Al5Ga (P-3m1), neutral vacant gallium site (Va_Ga), 24-atom cell, Ga-rich growth conditions by MACE-MPA-0 (machine-learned potential) → formation energy 0.37 eV
W3TaS5Se3 (P1), neutral selenium-on-sulfur antisite (Se_S) (site 2 of 5), 24-atom supercell, referenced to the pure elements by rev-vdW-DF2 (remark: doubtful: it includes the strain energy of another functional's geometry) → formation energy 0.79 eV
AgZn2GaO4 (I-42m), neutral Ga-on-Ag antisite, 32-atom cell, from the pure elements by GGA-PBEsol → formation energy -1.20 eV
Cd3Zn2S4Te (Imm2), neutral Zn vacancy (next to 2 S and 2 Te), 30-atom cell, from the pure elements by r2SCAN+D4 → formation energy 2.48 eV
ScTaFe4 (F-43m), neutral Ta vacancy, 24-atom cell, from the pure elements by r²SCAN → formation energy 3.24 eV
PtSnS4 (P-3m1), neutral tin self-interstitial (Sn_i), 36-atom supercell, referenced to the pure elements by HSE06+D3(BJ) (remark: doubtful: it includes the strain energy of another functional's geometry) → formation energy 1.13 eV
Al2Ti6O (Fm-3m), neutral vacant oxygen site (Va_O), 36-atom supercell, referenced to the pure elements by DFT-LDA (remark: doubtful: it includes the strain energy of another functional's geometry) → formation energy 6.69 eV
NiFeLa2Ge4 (Amm2), neutral nickel-on-iron antisite (Ni_Fe), 32-atom supercell, referenced to the pure elements by MACE-MPA-0 (machine-learned potential) → formation energy -0.96 eV
K2RbSbBr6 (R3), neutral vacant potassium site (Va_K) (site 1 of 2), 40-atom supercell, referenced to the pure elements by r²SCAN → formation energy 4.43 eV
Ga2ScYN4 (P2/m), neutral vacant scandium site (Va_Sc), 32-atom supercell, referenced to the pure elements by HSE (remark: doubtful: it includes the strain energy of another functional's geometry) → formation energy 10.40 eV
In5GaAs2Sb4 (Pm), neutral As-on-Sb antisite (site 1 of 4), 24-atom cell, from the pure elements by r²SCAN (remark: doubtful: it includes the strain energy of another functional's geometry) → formation energy -0.22 eV
InCoIrSc (F-43m), neutral indium-on-scandium antisite (In_Sc), 32-atom supercell, referenced to the pure elements by GGA-PBEsol → formation energy 1.82 eV
Ga8N7P (Cm), neutral vacant nitrogen site (Va_N) (site 5 of 5), 32-atom supercell, referenced to the pure elements by r2SCAN+D3(BJ)-ATM → formation energy 3.75 eV
Mo2Ta2Se5Te3 (P3m1), neutral tantalum-on-molybdenum antisite (Ta_Mo) (next to 6 Se), 36-atom supercell, referenced to the pure elements by mBEEF (remark: doubtful: it includes the strain energy of another functional's geometry) → formation energy -0.68 eV
HgCdBeS3 (P3m1), neutral sulfur-on-mercury antisite (S_Hg), 24-atom supercell, referenced to the pure elements by AM05 (remark: doubtful: it includes the strain energy of another functional's geometry) → formation energy 2.66 eV
Al2Ga3InSb6 (C2), neutral gallium-on-aluminum antisite (Ga_Al) (site 2 of 2), 36-atom supercell, referenced to the pure elements by PET-OMat-S (machine-learned potential) → formation energy 0.01 eV
Ga3Cu8Ca3 (P-1), neutral copper-on-gallium antisite (Cu_Ga) (4-fold site), 28-atom supercell, referenced to the pure elements by PET-OMat-S (machine-learned potential) → formation energy 0.63 eV
TiSbTe (C2/m), neutral Sb-on-Ti antisite, 30-atom cell, from the pure elements by r²SCAN → formation energy 3.67 eV
VRbSe2 (Fddd), neutral vacant rubidium site (Va_Rb), 32-atom supercell, referenced to the pure elements by GGA-PBEsol → formation energy 1.96 eV
VMoS3Se (P3m1), neutral vacant molybdenum site (Va_Mo) (next to 3 S and 3 Se), 36-atom supercell, referenced to the pure elements by r2SCAN+rVV10 (remark: doubtful: it includes the strain energy of another functional's geometry) → formation energy 6.08 eV
TaW4Mo (P21/m), neutral W vacancy (next to 3 Mo and 5 W), 24-atom cell, from the pure elements by r2SCAN+SOC (remark: doubtful: it includes the strain energy of another functional's geometry) → formation energy 4.67 eV
MgZnMo2N4 (P-3m1), neutral N vacancy (next to 3 Mg and 3 Mo), 32-atom cell, from the pure elements by HSE (remark: doubtful: it includes the strain energy of another functional's geometry) → formation energy 3.53 eV
YbPt2B (P6222), neutral Yb vacancy, 36-atom cell, from the pure elements by HSE (remark: doubtful: it includes the strain energy of another functional's geometry) → formation energy 3.97 eV
Cd4Zn4S5Te3 (P3m1), neutral Zn vacancy (next to 4 Te), 48-atom cell, from the pure elements by r2SCAN+D3(BJ) (remark: doubtful: it includes the strain energy of another functional's geometry) → formation energy 1.97 eV